Relaxed structures from a DFT study of these cases:
- a parallel bilayer of GaSe in AbbA BccB stacking; under a vertical pressure of 1 GPa, sites lettered from the bottom, anions in capitals
- a parallel bilayer of GaSe midway between AbbA BccB and AbbA CaaC stacking; under a vertical pressure of 1 GPa, sites lettered from the bottom, anions in capitals
- a parallel bilayer of GaSe in AbbA AbbA stacking; under a vertical pressure of 1 GPa, sites lettered from the bottom, anions in capitals
- a parallel bilayer of GaSe sliding from AbbA BccB to AbbA CaaC stacking; under a vertical pressure of 1 GPa, sites lettered from the bottom, anions in capitals
- a parallel bilayer of GaSe with its upper layer shifted 1/6 of the cell's long diagonal from AbbA AbbA stacking; under a vertical pressure of 1 GPa, sites lettered from the bottom, anions in capitals
- a parallel bilayer of GaSe with its upper layer shifted 5/12 of the cell's long diagonal from AbbA AbbA stacking; under a vertical pressure of 1 GPa, sites lettered from the bottom, anions in capitals

They can include metastable forms, forms that only their symmetry keeps from distorting, and reference structures, such as a clean host or a free molecule. Many lattices were held, and may come from another functional.

A free-standing sheet (4 Ga and 4 Se atoms), relaxed in r2SCAN+rVV10 under a vertical pressure of 1 GPa:
8
Lattice="3.2484 -1.8754 0 3.2484 1.8754 0 0 0 27" pbc="T T F"
Se 0 0 6.892
Ga 2.166 0 8.046
Ga 2.166 0 10.469
Se 0 0 11.627
Se 0 0 15.373
Ga 2.166 0 16.531
Ga 2.166 0 18.954
Se 0 0 20.108

A free-standing sheet (4 Ga and 4 Se atoms), relaxed in r2SCAN+rVV10 with the layers' lateral shift held under a vertical pressure of 1 GPa:
8
Lattice="3.2484 -1.8754 0 3.2484 1.8754 0 0 0 27" pbc="T T F"
Se 0.019 0 7.029
Ga 2.184 0 8.183
Ga 2.15 0 10.606
Se 6.475 0 11.762
Se 1.103 0 15.238
Ga 3.261 0 16.394
Ga 3.233 0 18.817
Se 1.066 0 19.971

A free-standing sheet (4 Ga and 4 Se atoms), relaxed in r2SCAN+rVV10 under a vertical pressure of 1 GPa:
8
Lattice="3.2484 -1.8754 0 3.2484 1.8754 0 0 0 27" pbc="T T F"
Se 0 0 7.203
Ga 2.166 0 8.357
Ga 2.166 0 10.779
Se 0 0 11.935
Se 2.166 0 15.066
Ga 4.331 0 16.22
Ga 4.331 0 18.643
Se 2.166 0 19.797

A free-standing sheet (4 Ga and 4 Se atoms), relaxed in r2SCAN+rVV10 with the layers' lateral shift held under a vertical pressure of 1 GPa:
8
Lattice="3.2484 -1.8754 0 3.2484 1.8754 0 0 0 27" pbc="T T F"
Se 6.489 0 7.173
Ga 2.158 0 8.327
Ga 2.173 0 10.75
Se 0.008 0 11.906
Se 2.7 0 15.095
Ga 4.87 0 16.25
Ga 4.877 0 18.673
Se 2.712 0 19.827

A free-standing sheet (4 Ga and 4 Se atoms), relaxed in r2SCAN+rVV10 with the layers' lateral shift held under a vertical pressure of 1 GPa:
8
Lattice="3.2484 -1.8754 0 3.2484 1.8754 0 0 0 27" pbc="T T F"
Se 6.495 0 7.15
Ga 2.164 0 8.304
Ga 2.168 0 10.726
Se 0.001 0 11.882
Se 3.249 0 15.118
Ga 5.417 0 16.274
Ga 5.412 0 18.696
Se 3.247 0 19.85

A free-standing sheet (4 Ga and 4 Se atoms), relaxed in rev-vdW-DF2 under a vertical pressure of 1 GPa:
8
Lattice="3.2759 -1.8914 0 3.2759 1.8914 0 0 0 27" pbc="T T F"
Se 0 0 6.877
Ga 2.184 0 8.05
Ga 2.184 0 10.49
Se 0 0 11.667
Se 0 0 15.333
Ga 2.184 0 16.51
Ga 2.184 0 18.95
Se 0 0 20.123

A free-standing sheet (4 Ga and 4 Se atoms), relaxed in rev-vdW-DF2 with the layers' lateral shift held under a vertical pressure of 1 GPa:
8
Lattice="3.2759 -1.8914 0 3.2759 1.8914 0 0 0 27" pbc="T T F"
Se 0.023 0 7.011
Ga 2.207 0 8.184
Ga 2.164 0 10.624
Se 6.525 0 11.802
Se 1.117 0 15.199
Ga 3.292 0 16.376
Ga 3.256 0 18.816
Se 1.071 0 19.989

A free-standing sheet (4 Ga and 4 Se atoms), relaxed in rev-vdW-DF2 under a vertical pressure of 1 GPa:
8
Lattice="3.2759 -1.8914 0 3.2759 1.8914 0 0 0 27" pbc="T T F"
Se 0 0 7.19
Ga 2.184 0 8.363
Ga 2.184 0 10.803
Se 0 0 11.981
Se 2.184 0 15.021
Ga 4.368 0 16.197
Ga 4.368 0 18.637
Se 2.184 0 19.809

A free-standing sheet (4 Ga and 4 Se atoms), relaxed in rev-vdW-DF2 with the layers' lateral shift held under a vertical pressure of 1 GPa:
8
Lattice="3.2759 -1.8914 0 3.2759 1.8914 0 0 0 27" pbc="T T F"
Se 6.541 0 7.163
Ga 2.173 0 8.336
Ga 2.195 0 10.775
Se 0.012 0 11.953
Se 2.721 0 15.048
Ga 4.91 0 16.224
Ga 4.92 0 18.664
Se 2.736 0 19.837

A free-standing sheet (4 Ga and 4 Se atoms), relaxed in rev-vdW-DF2 with the layers' lateral shift held under a vertical pressure of 1 GPa:
8
Lattice="3.2759 -1.8914 0 3.2759 1.8914 0 0 0 27" pbc="T T F"
Se 6.548 0 7.135
Ga 2.18 0 8.307
Ga 2.189 0 10.747
Se 0.002 0 11.924
Se 3.278 0 15.076
Ga 5.465 0 16.253
Ga 5.456 0 18.693
Se 3.272 0 19.865

A free-standing sheet (4 Ga and 4 Se atoms), relaxed in optB86b-vdW under a vertical pressure of 1 GPa:
8
Lattice="3.2677 -1.8866 0 3.2677 1.8866 0 0 0 27" pbc="T T F"
Se 0 0 6.876
Ga 2.178 0 8.052
Ga 2.178 0 10.488
Se 0 0 11.668
Se 0 0 15.332
Ga 2.178 0 16.512
Ga 2.178 0 18.948
Se 0 0 20.124

A free-standing sheet (4 Ga and 4 Se atoms), relaxed in optB86b-vdW with the layers' lateral shift held under a vertical pressure of 1 GPa:
8
Lattice="3.2677 -1.8866 0 3.2677 1.8866 0 0 0 27" pbc="T T F"
Se 0.024 0 7.011
Ga 2.202 0 8.187
Ga 2.158 0 10.623
Se 6.508 0 11.803
Se 1.115 0 15.197
Ga 3.285 0 16.377
Ga 3.247 0 18.813
Se 1.068 0 19.989

A free-standing sheet (4 Ga and 4 Se atoms), relaxed in optB86b-vdW under a vertical pressure of 1 GPa:
8
Lattice="3.2677 -1.8866 0 3.2677 1.8866 0 0 0 27" pbc="T T F"
Se 0 0 7.188
Ga 2.178 0 8.364
Ga 2.178 0 10.8
Se 0 0 11.98
Se 2.178 0 15.022
Ga 4.357 0 16.2
Ga 4.357 0 18.636
Se 2.178 0 19.811

A free-standing sheet (4 Ga and 4 Se atoms), relaxed in optB86b-vdW with the layers' lateral shift held under a vertical pressure of 1 GPa:
8
Lattice="3.2677 -1.8866 0 3.2677 1.8866 0 0 0 27" pbc="T T F"
Se 6.524 0 7.16
Ga 2.167 0 8.336
Ga 2.189 0 10.771
Se 0.012 0 11.951
Se 2.714 0 15.05
Ga 4.898 0 16.228
Ga 4.908 0 18.664
Se 2.73 0 19.84

A free-standing sheet (4 Ga and 4 Se atoms), relaxed in optB86b-vdW with the layers' lateral shift held under a vertical pressure of 1 GPa:
8
Lattice="3.2677 -1.8866 0 3.2677 1.8866 0 0 0 27" pbc="T T F"
Se 6.532 0 7.134
Ga 2.175 0 8.31
Ga 2.184 0 10.745
Se 0.002 0 11.924
Se 3.27 0 15.076
Ga 5.451 0 16.255
Ga 5.443 0 18.69
Se 3.264 0 19.866

A free-standing sheet (4 Ga and 4 Se atoms), relaxed in LDA under a vertical pressure of 1 GPa:
8
Lattice="3.2099 -1.8532 0 3.2099 1.8532 0 0 0 27" pbc="T T F"
Se 0 0 6.973
Ga 2.14 0 8.131
Ga 2.14 0 10.526
Se 0 0 11.69
Se 0 0 15.31
Ga 2.14 0 16.474
Ga 2.14 0 18.869
Se 0 0 20.027

A free-standing sheet (4 Ga and 4 Se atoms), relaxed in LDA with the layers' lateral shift held under a vertical pressure of 1 GPa:
8
Lattice="3.2099 -1.8532 0 3.2099 1.8532 0 0 0 27" pbc="T T F"
Se 0.018 0 7.111
Ga 2.157 0 8.269
Ga 2.125 0 10.664
Se 6.4 0 11.827
Se 1.088 0 15.173
Ga 3.222 0 16.336
Ga 3.195 0 18.731
Se 1.054 0 19.889

A free-standing sheet (4 Ga and 4 Se atoms), relaxed in LDA under a vertical pressure of 1 GPa:
8
Lattice="3.2099 -1.8532 0 3.2099 1.8532 0 0 0 27" pbc="T T F"
Se 0 0 7.316
Ga 2.14 0 8.474
Ga 2.14 0 10.869
Se 0 0 12.033
Se 2.14 0 14.968
Ga 4.28 0 16.131
Ga 4.28 0 18.525
Se 2.14 0 19.684

A free-standing sheet (4 Ga and 4 Se atoms), relaxed in LDA with the layers' lateral shift held under a vertical pressure of 1 GPa:
8
Lattice="3.2099 -1.8532 0 3.2099 1.8532 0 0 0 27" pbc="T T F"
Se 6.41 0 7.28
Ga 2.13 0 8.439
Ga 2.15 0 10.833
Se 0.01 0 11.997
Se 2.667 0 15.003
Ga 4.812 0 16.166
Ga 4.82 0 18.561
Se 2.68 0 19.72

A free-standing sheet (4 Ga and 4 Se atoms), relaxed in LDA with the layers' lateral shift held under a vertical pressure of 1 GPa:
8
Lattice="3.2099 -1.8532 0 3.2099 1.8532 0 0 0 27" pbc="T T F"
Se 6.416 0 7.251
Ga 2.136 0 8.41
Ga 2.145 0 10.804
Se 0.002 0 11.968
Se 3.212 0 15.032
Ga 5.355 0 16.196
Ga 5.346 0 18.59
Se 3.207 0 19.749

A free-standing sheet (4 Ga and 4 Se atoms), relaxed in r2SCAN+rVV10 with the layers' lateral shift held under a vertical pressure of 1 GPa:
8
Lattice="3.2484 -1.8754 0 3.2484 1.8754 0 0 0 27" pbc="T T F"
Se 3.247 1.855 7.101
Ga 2.163 -0.02 8.256
Ga 2.168 0.016 10.678
Se 3.249 -1.852 11.835
Se 3.249 0.446 15.165
Ga 5.416 0.452 16.322
Ga 5.412 0.489 18.744
Se 3.247 0.489 19.899
